We ran HSE on C22H34O4 (space group No. 2) and found that its theoretical least direct gap is 6.02 eV and its theoretical band gap with spin-orbit coupling is 5.94 eV. We ran HSE on TlRuCl6 (space group No. 166) and found that its theoretical least direct gap is 1.50 eV. When C34H28O16 (space group No. 2) is calculated with r2SCAN+rVV10, the theoretical least direct gap is 1.15 eV. When CsCeSeS (space group No. 187) is calculated with HSE, the theoretical least direct gap is 2.96 eV. We ran HSE on C18H21N (space group No. 2) and found that its theoretical least direct gap is 5.34 eV and its theoretical band gap with spin-orbit coupling is 5.30 eV. We ran HSE on NiHfSnS3 (space group No. 63) and found that its theoretical least direct gap is 0.50 eV, its theoretical band gap with spin-orbit coupling is 0.51 eV and its theoretical least direct gap with spin-orbit coupling is 0.51 eV. When MgZnSeS (space group No. 160) is calculated with GW (G0W0 from r2SCAN), the theoretical least direct gap is 3.61 eV, the quasiparticle weight at valence top is 0.79, the quasiparticle weight at conduction bottom is 0.81, the theoretical band gap with spin-orbit coupling is 3.50 eV and the theoretical least direct gap with spin-orbit coupling is 3.50 eV. When Na3AuS2 (space group No. 167) is calculated with HSE, the theoretical least direct gap is 3.97 eV, the theoretical band gap with spin-orbit coupling is 3.43 eV and the theoretical least direct gap with spin-orbit coupling is 3.87 eV. We ran HSE on La4Zr3O12 (space group No. 1) and found that its theoretical least direct gap is 5.54 eV and its theoretical band gap with spin-orbit coupling is 5.46 eV. When LiCuPaTe3 (space group No. 63) is calculated with HSE, the theoretical least direct gap is 0.91 eV. When Y4Zr3O12 (space group P-1) is calculated with HSE, the theoretical least direct gap is 5.96 eV and the theoretical band gap with spin-orbit coupling is 5.83 eV. We ran HSE on C16H20Cu2MgN2O22 (space group No. 2) and found that its theoretical least direct gap is 3.62 eV.